DFT results

With GGA-PBEsol, we obtain for Ba4MgTe5 (space group R-3m) (remark: without LO-TO splitting) a highest-frequency Γ mode without LO–TO splitting of 198 cm⁻¹.

With r²SCAN, we obtain for Ni₂Si₃ (space group P6₃/mmc) an average DOS within approximately ±0.2 eV of the Fermi level of 0.266 states/eV per atom.

With HSE, we obtain for CaAg₂Ga₄ (space group I4/mmm) an enthalpy of formation of -0.15 eV atom⁻¹.

With MACE-MPA-0 (machine-learned potential), we obtain for Mg₂Zn₃Se₅ (space group R3m) a compression modulus of 52 GPa.

With HSE, we obtain for Zn₂PbSeS₃ (space group Cm) a ρ_calc of 4.999 g/cc, an average nearest-neighbor distance of 2.393 Å, a unit-cell parameter a of 7.771 Å, a lattice parameter b of 7.859 Å, a c of 6.748 Å and a conventional-cell β of 124.2 deg.

Calculations on CsKAgSb (space group P2₁/m) (-2.4% biaxial strain parallel to (001)) with r2SCAN+D3(BJ)+SOC yield a calculated Eg^dir of 1.236 eV.

Calculations on RbKPdBr4 (space group Pmmm) (at 6 GPa) with HSE yield a calculated Eg^dir of 2.271 eV.

Calculations on RuRh4Al5 (space group P4/mmm) with GGA-PBEsol (remark: without LO-TO splitting) yield a highest-frequency Γ mode without LO–TO splitting of 411 cm⁻¹.

With GGA-PBEsol, we obtain for TiZr₃Ga₂ (space group Fmm2) a volume of 18.8 Å³/atom.

Calculations on SrCu₂Te₂ (space group Fmmm) with r²SCAN yield a volume of 24.4 Å³/atom.

With SCAN, we obtain for HfTiN₂O (space group I4mm) (remark: doubtful: it includes the strain energy of another functional's geometry) an enthalpy of formation of -2.36 eV atom⁻¹.

Calculations on FePdNi (space group I4mm) with r²SCAN (remark: without LO-TO splitting) yield a highest-frequency Γ mode without LO–TO splitting of 273 cm⁻¹.